Task: estimate the PBEsol result for TaNbC2 in C2/m.
Answer: shortest distance between two atoms 2.202 Å